Computed values

Q: What does LDA on r²SCAN+rVV10 geometries give for a capacitor stack at 0 V (film: wurtzite Al0.86B0.14N (0001), both electrodes: Mo-terminated MoN (0001)) (8 cation layers, ordered alloy with the minority cation in zigzag chains, NiAs-structure MoN electrodes strained to the film's in-plane lattice, single domain) (remark: not checked against measurements; the electrode is strained by up to 6.4%; an interface reacted)?
A: The out-of-plane internal field E_int in the film (positive if parallel to the polarization) is 1.0 MV/cm.

Task: estimate the LDA on r²SCAN+rVV10 geometries result for a shorted capacitor of polar (Pca21) Hf0.5Zr0.5O2 (001) between W(110) electrodes (8 cation planes thick, ordered alloy, bcc W strained to fit the film, abrupt single-domain model, polarization counted from cubic fluorite, with Ti in place of all the outermost cations at its top interface, polarized away from the top interface) (remark: not checked against measurements).
Answer: out-of-plane internal field E_int in the film (positive if parallel to the polarization) 1.1 MV/cm

Q: What does PBEsol on r²SCAN+rVV10 geometries give for a short-circuited NbN(111)/Hf0.5Zr0.5O2(001)/NbN(111) capacitor with a polar Pca2_1 film and N-terminated electrodes (8-cation-layer ordered-alloy film, NaCl-type NbN coherently strained to it, single domain, atomically abrupt interfaces, cubic fluorite as the polarization reference) (remark: not checked against measurements; an electrode reconstructed)?
A: The out-of-plane internal field E_int in the film (positive if parallel to the polarization) is 9.4 MV/cm.

Q: What does PBEsol on r²SCAN+rVV10 geometries give for a shorted capacitor of wurtzite Al0.67Sc0.33N (0001) between Ti-ended TiN(111) electrodes (8 cation planes thick, ordered alloy with zigzag chains of the rarer cation, rock-salt TiN strained to fit the film, abrupt single-domain model, with Sc in place of all the outermost cations at its top interface, polarized toward the top interface) (remark: not checked against measurements; the electrode is strained by up to 5.6%)?
A: The out-of-plane internal field E_int in the film (positive if parallel to the polarization) is 4.4 MV/cm.